DFT results

interface of In0.9375Ga0.0625As0.0625P0.9375 with In0.875Ga0.125As0.6875P0.3125 grown on InP(001) by HSE06 + spin-orbit coupling -> CBO (In0.875Ga0.125As0.6875P0.3125 − In0.9375Ga0.0625As0.0625P0.9375) -0.283 eV, VBO (In0.9375Ga0.0625As0.0625P0.9375 − In0.875Ga0.125As0.6875P0.3125) -0.350 eV, computed E_g(In0.9375Ga0.0625As0.0625P0.9375) 1.301 eV, computed E_g(In0.875Ga0.125As0.6875P0.3125) 0.668 eV
nitrogen impurity on the Si site at the C49 TiSi2(010)/Si(001) interface, sheet concentration of 1.69×10¹⁴ atoms/cm² by r²SCAN (remark: another sort of site lies lower; the contact is strongly strained; an idealized interface; this method failed its lab check) -> dopant energy at an Si lattice site in layer 1 of C49-TiSi2, with the main interface site as zero 0.00 eV, −E_seg for a dopant on the Si site in bulk C49-TiSi2, with E_seg = E(main interface site) − E(bulk) 2.50 eV, ΔE for the interstitial in bulk C49-TiSi2 vs. the main interface site 2.30 eV
gold(001)/silica(110) (rutile structure) interface by r2SCAN+rVV10 (remark: this method failed a lab check: a work of adhesion's change between two substrates) -> work of separation 0.70 J/m2, W_adh (upper limit 2 × metal surface energy) 0.70 J/m2, contact angle 120 ° [experiment: Au on SiO2: work of adhesion 0.246 J/m² (1373 K, liquid metal, in high vacuum, sessile drop)]
Sn(100) on La2SiO5(−101) (X1 oxyorthosilicate structure) by r2SCAN+rVV10 (remark: this method failed a lab check: a work of adhesion's change between two substrates) -> work of separation 0.57 J/m2, W_adh (upper limit 2 × metal surface energy) 0.57 J/m2, contact angle 92 °
F-43m AlP(110) on Fd-3m Si(110) by r2SCAN+rVV10 (remark: this method missed its lab check) -> CBO (AlP − Si) 0.05 eV
a-SiO2 with a Ti3Hf overlayer by r²SCAN (remark: a learned potential made the glass) -> effective workfunction Φ_eff 3.688 eV, work function of the separated electrode 3.483 eV, work of separation W_sep without relaxation 3.413 J/m2
fcc cobalt(111)/MAX-phase Ti2GaN(0001) by r2SCAN+rVV10 -> work of separation 5.18 J/m2, shortest interatomic distance across the interface 2.37 Å, contact potential difference Φ(Co) − Φ(Ti2GaN) 0.04 eV
ditantalum silicide/InGaP2(001) interface by r²SCAN -> areal energy density of the interface 0.87 J/m2
gallium(010)/zinc metatitanate (10−14) (ilmenite type) interface by r2SCAN+rVV10 -> equilibrium interface separation d_eq 1.44 Å
W5Si3 on H-terminated diamond(001) by r2SCAN with HSE06 band edges (remark: this method failed its lab check) -> Schottky barrier to the conduction band 4.94 eV, Schottky barrier to the valence band 0.35 eV
Lu on InAs(001) by r2SCAN with HSE06 band edges (remark: this method failed a lab check: a barrier's change between two contacts on one III–V crystal; this method failed a lab check: a barrier's change between two nitrides or other such compounds on Si or Ge) -> Schottky barrier to the conduction band -0.69 eV, Schottky barrier to the valence band 0.94 eV
hafnium monosilicide/SiGe(110) interface by r²SCAN -> areal energy density of the interface 1.41 J/m2
cubic LaPd3(111) contact to indium monoselenide (0001) [P-6m2] by r2SCAN+rVV10 with HSE06 band edges (remark: this method failed a lab check: a barrier's change between two metals on one substrate) -> Schottky barrier to the conduction band 0.32 eV, Schottky barrier to the valence band 0.78 eV
C15 HfMo2(110)/perovskite gadolinium orthogallate (100) by r2SCAN+rVV10 (remark: this method failed a lab check: work of separation) -> work of separation 3.08 J/m2
hexagonal pentatitanium trisilicide (10-10) contact to tetragonal Ba4Sb2O(001) by r2SCAN+rVV10 with HSE06 band edges (remark: this method failed a lab check: a barrier's change between two metals on one substrate) -> Schottky barrier to the conduction band -0.07 eV, Schottky barrier to the valence band 1.02 eV
TiB2 on Si(110) by r2SCAN with HSE06 band edges (remark: this method failed its lab check) -> Schottky barrier to the conduction band 0.48 eV, Schottky barrier to the valence band 0.64 eV